Computed values

[rev-vdW-DF2//r2SCAN+rVV10] methylated a-SiO2 slab modeling SiOCH, bearing 2.8 Si-CH3 groups and 1.4 OH groups per nm², reaction O-H* + Hf(NMe2)4 → O-Hf(NMe2)3* + HNMe2 (Hf(NMe2)4 = tetrakis(dimethylamido)hafnium), 1.45 nm² surface unit cell (remark: not checked against measurements; one patch of a glass that a learned potential made; the slab may have a lower form): ΔE_rxn (separated reactants → adsorbed products) = -2.21 eV, reaction energy from the separated reactants to the separated products = -1.50 eV, gaseous product desorption energy = 0.71 eV
[PBEsol at r2SCAN's lattice] monoclinic ZrO2 in No. 14, Si–Ti defect pair (SiZr–TiZr), charge state 0, C1 symmetry (remark: the structure may be metastable in r2SCAN): average distance between the defect Si atom and 3 neighboring O atoms = 1.663 Å
[rev-vdW-DF2//r2SCAN+rVV10] (110) surface of niobium carrying 4.9 Cl per nm² on the terrace, etch step *NbO + *Cl → NbOCl(g) (the Nb is an adatom, and takes Cl from the terrace), surface unit cell of 1.23 nm² (remark: not checked against measurements; its electronic state is in doubt; the saddle may be that of another motion): E_act = 0.35 eV, barrier for the reverse step, starting from the adsorbed products = 0.53 eV
[ωB97M-V/C-PCM//B3LYP-D4] conversion of Si(OH)3(OSi(OH)3) and H2O into 2 Si(OH)4 in water, solutes in molecular (undissociated) form, 1 M in pure water, implicit solvation only (remark: checked against only a few measurements): G(products) − G(reactants) at 25 °C = 1.0 kJ mol⁻¹